Calculated properties

- WMoSe₃Te (space group P3m1), indium-on-molybdenum substitution (next to 6 Se), 25% In-doped: r2SCAN+D3(BJ) cell parameter a 3.393 Å, c-axis lattice parameter 26.75 Å, doped-site bond distance d_avg, averaged over the 6 nearest neighbours 2.701 Å, volumetric strain based on volume per atom 2.561 %
- scheelite ZrGeO₄, (0 0 1) face, slab thickness = 5.3 Å: HSE06@PBE ionization energy 8.69 eV
- Ba₃MgZn₂B₃O₉F₃ (space group R3): SevenNet-l3i5 (machine-learned potential) bulk modulus 78 GPa
- In3AlGa2P3As3 (space group P31m): DFT-LDA calculated gap between the highest occupied and lowest unoccupied levels 0.000 eV
- WSSe, phosphorus-on-sulfur substitution in a sheet, 1 out of 12: GGA-PBEsol cell parameter a 3.218 Å, vertical distance between the top and bottom atoms 3.245 Å, doped-site bond distance d_avg, averaged over the 3 nearest neighbours 2.390 Å, change in the in-plane area per atom 0.636 %
- BiSbTe2Se (space group R3m), sheet, 3 layers: DFT-LDA (remark: doubtful) ionization energy 5.62 eV
- Ru2Al3, (001) film, about 7 Å thick, with Ni for the outermost Al: GGA-PBE calculated bandgap 0.00 eV
- HfSeS (space group P3m1), sheet, 1-layer: PBE+D3(BJ) ionization energy 5.73 eV
- BiSb3SeTe5 (space group Cm), neutral Bi-on-Sb antisite (site 3 of 3), 30-atom cell: PBE+D3(BJ) mean radial displacement of the defect's first coordination shell (positive outward) 0.051 Å, largest host-atom relaxation distance 0.074 Å
- Hf₂MoWFe₈ (space group P3m1): r²SCAN (remark: doubtful: it includes the strain energy of another functional's geometry) E_form 0.09 eV/atom
- Sb₂Se₂Te (space group R3m), sheet, 2-layer: HSE calculated bandgap 0.53 eV
- TiNiSi₂ (space group Pmmm), cobalt-on-nickel substitution, 1 out of 8: GGA-PBEsol ΔE_sub 0.11 eV
- SnSi₅C₆ (space group P3m1), gallium-on-silicon substitution (site 3 of 5), 5% Ga-doped: GGA-PBE cell parameter a 3.188 Å, c-axis lattice parameter 15.76 Å, volumetric strain based on volume per atom 0.798 %
- PbTiO₃ (space group P4mm), neutral hydrogen at an interstitial site, 30-atom host supercell, chemical potentials taken from the elemental phases: GGA-PBEsol (remark: doubtful: it includes the strain energy of another functional's geometry) defect formation energy 1.38 eV
- KCaCO₃F (space group P6̄m2), (112̄0) face, slab thickness = 5.2 Å: vdW-DF2 calculated bandgap 3.92 eV
- zinc-blende GaAs (space group F-43m), (110) surface, 12.2 Å film: PBE0@PBE calculated Eg (direct) 2.093 eV [expt.: bulk GaAs (F-43m): band gap = 1.4 eV (300 K)]
- Ca3BN3 (space group P4/mmm), (110) surface, 5.1 Å film: GGA-PBE electron affinity 2.02 eV
- AgSbBr4 (space group P2/m), sheet, 2 layers: PBE+D3(BJ) cleavage energy Ecl 0.22 J/m^2
- La₄Pt₄Bi₃Sb (space group P4̄3m): r²SCAN E_form -1.20 eV/atom
- rock-salt ZnO (space group Fm3̄m): GGA-PBEsol E_form -1.38 eV/atom [expt.: ZnO (zincite, P63mc): formation enthalpy = -350.46 kJ/mol (298 K)]
- Al6SbAs5 (space group P31m): GGA-PBEsol cell volume per atom 23.9 Å3/atom
- M'-YTaO₄ (space group P2/c), (0 1 0) face, slab thickness = 10.8 Å: GGA-PBE ionization energy 7.47 eV
- NiBi₂ (space group C2/m): SevenNet-0 (machine-learned potential) cell volume per atom 23.9 Å3/atom
- Si₂CO₆ (space group C2), neutral silicon-on-carbon antisite defect, 36-atom host supercell: GGA-PBE mean radial displacement of the defect's first coordination shell (positive outward) 0.214 Å, largest host-atom relaxation distance 0.223 Å